DFT results

ZnSe, doped with 10^18.3 cm⁻³ Li, grown at 850 °C with anion share 1 by HSE (33% exact exchange) defect and phase energies in mass action → chemical-potential supersaturation -0.341 eV